Simulation summary

Sc$_3$Bi$_2$ [R$\bar{3}$m] was studied in PBEsol, where its elastic modulus C$_{33}$ equals 99.38 GPa, its elastic modulus C$_{44}$ equals 34.93 GPa, its VRH Poisson's ratio equals 0.294, its v$_L$ (polycrystal) equals 3.525 km/s, its transverse sound velocity v$_t$ of the polycrystalline aggregate equals 1.904 km/s and its elastic Debye temperature θ$_D$ equals 213.3 K.
Sc2HfInC [P4/mmm] (+0.5% uniaxial strain along [110]) was studied in HSE06, where its calculated E$_g$ equals 0.00 eV.
Within HSE06, TiNbAlC [P-3m1] (remark: doubtful: it includes the strain energy of another functional's geometry) is found to have a relative total energy (P$\bar{6}$m2 phase taken as zero) of 20.00 meV/atom.
Within r2SCAN, WAs2 [C2/m] (+0.5% biaxial strain in the (001) plane) (remark: without LO-TO splitting) is found to have a highest phonon wavenumber at q = 0 (without LO–TO splitting) of 285 cm^-1.
MgCd$_3$S$_4$ [C2/m] was studied in PET-OMat-S (machine-learned potential), where its lowest zone-centre optic mode frequency (negative when imaginary) equals 67.29 cm^-1.
Within HSE06+D3, TeAsCl [P6$_3$mc] (-1.2% uniaxial strain along [1-100]) is found to have a lattice parameter a of 3.837 Å, a unit cell dimension c of 12.43 Å, a calculated density of 4.949 g/cm3, an average nearest-neighbor distance of 2.735 Å, a shortest Te–X distance (X in the first shell) of 2.726 Å and a largest Te–ligand distance in the first coordination shell of 2.736 Å.
Hf$_2$ZnIn [P4/mmm] was studied in r2SCAN, where its room-temperature resistivity equals 41.8 μΩ-cm.
Within PET-OMat-S (machine-learned potential), ReRh2 [Cmcm] is found to have an average volume per atom of 14.2 Å³/atom.
KAgTe [P4/nmm] was studied in PBEsol, where its E$_{form}$ equals -0.59 eV/atom.
SrAg$_2$GeS$_4$ [I222] was studied in LDA, where its calculated min. direct gap equals 0.256 eV.
Sn2SeS [Pmc21] was studied in rVV10, where its calculated E$_g$ equals 0.69 eV.
Ba2HfPtO6 [Fm-3m] was studied in PBEsol, where its ε(0) equals 19.7.